Simulation summary

CsMgBr3 (caesium magnesium bromide) [P63/mmc, No. 194], (10-10) surface plane, 6.5 Å film
functional: PBEsol
ionization potential: 5.83 eV